Calculated properties

| Compound | Symmetry | Functional | Volume per atom [A^3/atom] |
|---|---|---|---|
| SnGeSi$_2$O$_8$ | Cmm2, no. 35 | GGA-PBEsol | 9.3 |